DFT results

2×1 reconstructed Si0.5Ge0.5(100) surface, each dimer atom bearing one H, with F substituted for H at a density of 4.9 per square nanometre, recoil ejection of Ge from the surface, kick along the outward normal to the Ge atom, which has 2 Ge-Si and 1 Ge-Ge bonds to the surface and lies 2.62 Å below the highest atom, 1.22 nm² cell at 0 K by r2SCAN molecular dynamics (remark: not checked against measurements) -> estimated residual outward kinetic energy of Ge after escape, for a recoil energy of 7.486 eV 0.30 eV, estimated residual outward kinetic energy of Ge after escape, for a recoil energy of 7.741 eV 0.75 eV, estimated residual outward kinetic energy of Ge after escape, for a recoil energy of 8.276 eV 1.54 eV